r2SCAN meta-GGA gives an In atom (bonded to 5 O; to 6 O without the defect; 3.10 Å from the defect) at interstitial H (charge -1; as a hydroxyl; nearest metals In at 2.5 Å, In at 2.7 Å, In at 2.8 Å, In at 2.9 Å and In at 2.9 Å) in amorphous In₂O₃ (remark: not checked against measurements; a learned potential made the glass; it may ionize in a larger cell; metals trap two of the electrons, and in HSE06 such forms are almost never as stable as charge +1; includes a lasting rearrangement of the glass; without the cell's charged background, about 0.2 eV higher per unit of positive charge; with the core hole its sign may differ) a ΔEB(In 1s, initial state) with respect to the pristine-film In average of 0.16 eV and a change in the atom's initial-state In 1s binding energy on introducing the defect of -0.08 eV.